Simulation summary

Q: What does r2SCAN+SOC give for a neutral niobium vacancy (VNb) in tetragonal NbSiSe (P4/nmm) (48-atom simulation cell)?
A: The density of states within about 0.4 eV of the Fermi energy is 0.353 states/eV per atom.

Task: estimate the rVV10 result for a calcium-on-yttrium substitution (CaY) in cubic YLaMg4 (F-43m) (1 out of 8).
Answer: density of states within about 0.4 eV of the Fermi energy 1.023 states/eV per atom

Task: estimate the DFT-r2SCAN result for Sc3Ni8In (P3m1).
Answer: density of states within about 0.4 eV of the Fermi energy 0.802 states/eV per atom

Q: What does DFT-PBEsol give for tetragonal Rh2CoFe5 (I4/mmm)?
A: The density of states within about 0.4 eV of the Fermi energy is 0.806 states/eV per atom, the electron spin polarization in an energy window around E_F is -50.48 %, the largest single-site spin moment (m_max) is 2.893 Bohr magnetons, the MAE (positive for easy axis) is 0.034 meV/atom, the MAE per unit volume (positive for easy-axis anisotropy) is 0.446 MJ/m³ and the m_L (most magnetic element) is 0.061 Bohr magnetons.

Q: What does DFT-PBEsol give for a neutral Al-on-Ba antisite (14-fold site) in Ba4SrGaAl5 (P-6m2) (44-atom cell)?
A: The density of states within about 0.4 eV of the Fermi energy is 0.652 states/eV per atom.

Q: What does DFT-r2SCAN give for a neutral germanium vacancy (VGe) in tetragonal Hf2GeAs3 (P-4m2) (24-atom simulation cell)?
A: The density of states within about 0.4 eV of the Fermi energy is 0.297 states/eV per atom.

Task: estimate the DFT-r2SCAN result for a neutral oxygen interstitial defect (O_i) in tetragonal Rh3Cr2 (I4/mmm) (25-atom simulation cell).
Answer: density of states within about 0.4 eV of the Fermi energy 0.903 states/eV per atom

Q: What does r2SCAN+SOC give for NiB (Cmcm)?
A: The density of states within about 0.4 eV of the Fermi energy is 0.289 states/eV per atom.